Calculated properties

Formula; Space group; Case; Method; Computed band-gap energy [eV]
Rb2As2Cl3F5; P1; -; GGA-PBEsol; 4.3
GaO6Sc3; P-3m1; lattice parameters set to Sc3InO6 values; evGW@r2SCAN; 4.3